First-principles data

the reaction CH2CH* → CH2* + CH* on Al-terminated NiAl(100)
functional: r²SCAN+rVV10//rev-vdW-DF2
remark: the same calculation in rev-vdW-DF2 missed its lab check; only an estimate, as no saddle converged
activation barrier relative to the adsorbed reactant: 1.47 eV

monoclinic hafnium oxide, In_Hf-C_O associate, charge +3, on the O site with 3 Hf at 2.04 to 2.14 Å, atom: In with 4 O at 2.03 to 2.36 Å and 1 C at 2.15 Å, part of the defect
functional: PBEsol ΔSCF on r²SCAN geometries
remark: such values missed their lab check, which had only other elements
In 3d core-level binding energy shift relative to substitutional In on the Hf site in charge state -1: 0.92 eV

Y2O3 (amorphous), one triplet O2 molecule
functional: r²SCAN+rVV10
remark: not checked against measurements; a learned potential made the glass; the search can miss sites where the gas takes an electron or reacts; for the intact gas, which may also react with the glass; may be too low, as a cell with no path isn't counted; in some cells the gas reacts beyond the saddle, or the gas is partly an ion, which semilocal DFT favours, or some of the gas's spin passes to the glass, or a lower path may be missing, or the top is approximate, as no saddle converged, or counted from a lower form of the glass, or one of the path's saddles is unconfirmed, so the barrier may be too low, or the barrier is only a lower bound for its path
median activation energy of permeability for 3 model cells (peak of the lowest-barrier path across the glass, gas-phase reference): 2.50 eV
zero-point-corrected permeation barrier (maximum along the most favorable pathway through the glass, referenced to the isolated gas-phase species, median of 3 simulation cells): 2.56 eV

β-silicon nitride (P6_3/m, #176), Hf_Si-Hf_Si associate, in its lowest form at each charge
functional: HSE06
remark: the supercell may bias an open shell's anisotropy; not checked against measurements
change in formation energy per unit tensile biaxial strain in the (001) plane for charge state -1 with the Fermi level at the valence band maximum: -463 meV/%
rate of change of the formation energy with uniaxial-stress tensile strain along [100], q = -1, Fermi energy at the valence band edge, lowest value over orientations: -174 meV/%
strain coefficient of the formation energy (tension positive) for uniaxial loading along [100] with free lateral relaxation, most positive over orientations, charge -1, Fermi level at EV: -56 meV/%

missing O atom near the interface of a SiO2 film on GaN(1-100), 0.7 Å into the amorphous SiO2 from interface 1, at a site bonded to 1 Ga + 1 Si
functional: HISS
remark: one site in one model; the same calculation in HSE06 missed its lab check
Et − Ev (+2/+1), GaN: 0.51 eV
Et − Ev (+1/0), GaN: 1.60 eV

HfSiO4 (I41/amd), La on Hf's site next to Ti on Hf's site, in its lowest form at each charge
functional: HSE06
remark: not checked against measurements
E(0/1-) - E_VBM: 0.93 eV
pressure coefficient of the (0/-1) charge transition level with respect to the valence band edge: -1 meV/GPa
pressure derivative of the (0/-1) level depth below the conduction-band minimum: 25 meV/GPa

HfZrO4 (HZO) (Pc, #7), H_i-W_Hf associate, net spin 1 μB at charge +2 and 2 μB at charge +1, in a metastable form at charge +2
functional: r²SCAN + one-dimensional multiphonon theory with HSE06 coupling
remark: the pair isn't bound at some charges; other routes probably dominate; such values missed their lab check badly, and real capture can be far faster
direct NMP electron capture cross section, 300 K, charge state +2: 1.2e-19 cm²

amorphous indium gallium zinc oxide with an atomic ratio of In:Ga:Zn = 1:3:6, O atom (bonded to 1 Ga and 3 Zn; 3.63 Å from the defect) at interstitial H (charge -1; as a hydroxyl; nearest metals Zn at 2.3 Å, Zn at 2.4 Å, Ga at 2.6 Å, Zn at 2.6 Å and In at 3.0 Å)
functional: HSE06 on r²SCAN geometries
remark: such values missed their lab check; a learned potential made the glass; metals trap two of the electrons, and in HSE06 such forms are almost never as stable as charge +1; includes a lasting rearrangement of the glass
¹⁷O quadrupole coupling C_Q (eQV_zz/h): 4.01 MHz

amorphous InZnO_x (In/Zn = 1/2), O atom (bonded to 3 In and 1 Zn; 2.34 Å from the defect) at interstitial H (charge -1; as H on metal; nearest metals Zn at 1.7 Å, Zn at 2.0 Å, In at 2.0 Å, In at 2.8 Å and Zn at 3.3 Å)
functional: HSE06 on r²SCAN geometries
remark: such values missed their lab check; a learned potential made the glass; it may ionize in a larger cell; usually not the lowest form at this charge
¹⁷O quadrupole coupling C_Q (eQV_zz/h): 2.36 MHz

BN, recoiling N atom, hexagonal BN structure, bonded to 3 B, 192-atom cell at 0 K, at r2SCAN+rVV10's lattice, kicked along [0.76 -1 0.24 -0.22], 24° from pointing at a bonded neighbour, on a line that passes 0.6 Å from the B atom 1.3 Å ahead, one trajectory after a recoil of 32.6 eV
functional: r²SCAN molecular dynamics
excess potential energy over the defect-free crystal at t = 2.66 fs: 9.87 eV
excess potential energy over the defect-free crystal at t = 3.76 fs: 13.87 eV
excess potential energy over the defect-free crystal at t = 5.73 fs: 10.76 eV
excess potential energy over the defect-free crystal at t = 8.14 fs: 13.71 eV
excess potential energy over the defect-free crystal at t = 11.53 fs: 17.50 eV
excess potential energy over the defect-free crystal at t = 18.23 fs: 20.79 eV

wurtzite gallium nitride (P6_3mc, #186), Pt_Ga center, charge +1, spin 1, about Cs symmetry, nucleus: Ga with 4 N at 1.93 to 1.96 Å, 3.18 Å from the atom with the most spin, mean of 2 alike
functional: r²SCAN on HSE06 geometries
remark: the ground state is unsure
⁶⁹Ga quadrupole coupling constant: 9.50 MHz
net unpaired spin inside the atomic Voronoi polyhedron: 0.009 electrons

gaseous CoH(SiHCl2)Cl2
functional: ωB97X-D3(BJ)
remark: a species has a lower, rearranged form
μ_tot: 1.67 D

O3/Rh(100) adsorption system
functional: RPBE//rev-vdW-DF2
remark: the same calculation in rev-vdW-DF2 missed its lab check; a stray imaginary mode, so a lower structure may lie near; some starts fell apart, so it may be short-lived
adsorption energy (negative values indicate binding): -2.12 eV
E_f (vs. H2O(g), H2(g)): 6.44 eV

wet-etch reaction in which aqueous HF2⁻ breaks the Si-Si bond of silicon modeled as a SiH2(SiH3)-SiH3 cluster, no further explicit waters, etchant at 1 mol/L, associative path
functional: DLPNO-CCSD(T)/CBS//B3LYP-D4 plus ωB97M-V/SMD solvation
remark: this method missed its lab check; with so few waters the barrier may be far off
Gibbs free energy of activation ΔG‡ at 25 °C for the greatest climb from the reactants or any previously reached minimum: 82.7 kJ mol⁻¹
log10 k (Eyring, per bond, k in s⁻¹, 25 °C, 1 M etchant): -1.7

amorphous HfOF2, reaction Hf* + 4 F* + 2 CO(g) → Hf vacancy + HfF4(CO)2(g) at a top Hf atom (originally bonded to 6 F), 1.39 nm² cell
functional: RPBE//r²SCAN+rVV10
remark: not checked against measurements; one site of one small amorphous model
overall reaction energy per atom removed: 0.61 eV

amorphous InGaZnO4 with a surface OH density of 6.9 nm⁻², band of the bend of OH bonded to Al and In (the lower in wavenumber of 2 such; one mode per cell) at the reacting site before the step O-H* + O-AlCl2* → (O)2AlCl* + HCl (earlier: AlCl3 monomer binds at O-H and loses Cl as HCl), 1.2 nm² cell
functional: PBEsol
remark: not checked against measurements; one small patch, and a learned potential made the glass; other bonds also changed, which the equation doesn't show; rough, from few k-points
infrared band strength per cell, summed over the two in-plane axes: 24 km/mol